{"compound": "monoclinic Ag2SO3", "space_group": "P21/c", "system": "(001) slab, 14.1 Å film", "method": "rVV10", "electron affinity χ [eV]": 3.75}
{"compound": "Mo2Se3Te", "space_group": "P3m1", "system": "In substituting for Mo (next to 3 Se and 3 Te), 1 in 8", "method": "rev-vdW-DF2", "a [angstrom]": 3.362, "cell length c [angstrom]": 13.48, "average of the 6 shortest interatomic distances from the doping site [angstrom]": 2.845, "relative variation of the volume per atom [%]": 2.629}
{"compound": "L12 Ni3Pt", "space_group": "Pm-3m", "method": "PBEsol+DMFT", "largest long-lived d-shell local moment in the paramagnetic state [Bohr magnetons]": 0.323, "largest unscreened (instantaneous) d-shell local moment [Bohr magnetons]": 1.056}
{"compound": "tetragonal NiPt4Co3", "space_group": "I4/mmm", "system": "neutral Co monovacancy (next to 4 Ni and 8 Pt), 32-atom cell", "method": "PBEsol", "near-Fermi-level density of states (DOS, window half-width ≈ 0.4 eV) [states/eV per atom]": 1.210, "spin polarization near the Fermi level [%]": -43.46, "total magnetic moment per cell [Bohr magnetons]": 29.9, "highest spin moment of any atom [Bohr magnetons]": 1.956}